formula & symmetry & system & functional & result \\
\hline
wurtzite ZnO & P63mc & Cu on Zn's site next to Li on Zn's site, charge -1, spin 1/2, about Cs symmetry & r²SCAN on HSE06 geometries & integrated spin density summed over all Cu sites 0.69 electrons; integrated spin density summed over all Li sites 0.00 electrons; integrated spin density summed over all O sites 0.29 electrons; integrated spin density summed over all Zn sites 0.02 electrons \\
baddeleyite-type HfO$_2$ & - & Sc$_\text{Hf}$–Cu$_\text{i}$ complex, charge +1, spin 1/2, about C1 symmetry & PBEsol on HSE06 geometries & integrated spin density summed over all Cu sites 0.52 electrons; integrated spin density summed over all Hf sites 0.00 electrons; integrated spin density summed over all O sites 0.48 electrons; integrated spin density summed over all Sc sites -0.01 electrons \\